zinc blende indium phosphide (space group F$\bar{4}$3m), gold-for-indium substitution, charge +1, spin 3/2, about Td symmetry, nucleus: In with 4 P at 2.56 Å, 7.24 Å from the atom with the most spin, mean of 12 alike
functional: DD-PBE0 on HSE06 geometries
remark: the ground state is unsure; the isotropic part lacks core polarization
A$_{iso}$(¹¹⁵In): -1.64 MHz
¹¹⁵In dipolar hyperfine coupling T (A∥ = A$_{iso}$ + 2T): 0.58 MHz

bixbyite indium oxide, zinc-for-indium substitution neighboring a magnesium-for-indium substitution, charge -1, spin 1/2, on the In site with 6 O at a mean 2.18 Å and the In site with 6 O at a mean 2.19 Å, about C1 symmetry, nucleus: In with 6 O at 2.13 to 2.25 Å, 4.8 Å from the atom with the most spin
functional: r2SCAN on HSE06 geometries
remark: this charge is never the stable one; the isotropic part lacks core polarization
A$_{iso}$(¹¹⁵In): -33.0 MHz
¹¹⁵In dipolar hyperfine coupling T (A∥ = A$_{iso}$ + 2T): 1.70 MHz